{"compound": "Si₇Ge₄Sn₃", "space_group": "No. 8", "method": "HSE06@PBE", "computed E_gap [eV]": 0.79}